Simulation summary

Q: What does HSE06 give for a neutral O monovacancy (site 1 of 2) in La2NiGaO6 (C2/m) (40-atom cell, from the pure elements) (remark: doubtful: it includes the strain energy of another functional's geometry)?
A: The E_f is 2.16 eV.

Q: What does SCAN+rVV10 give for the (001) Hf2Ta2C3 surface (C2/m) (10.6 Å film)?
A: The mean density of states in a window of roughly ±0.2 eV centred on EF is 0.459 states/eV per atom.